Computed values

At the DFT (r2SCAN) level, AgGaGeS₄ [I4̄, tetragonal] shows a nearest neighbours (Ge–S) of 2.23 Å, a nearest neighbours (Ga–S) of 2.29 Å and a nearest neighbours (Ag–S) of 2.55 Å.
According to r2SCAN+U, MnV2O5 [Cmcm] has a nearest neighbours (V–O) of 1.73 Å and a nearest neighbours (Mn–O) of 2.01 Å.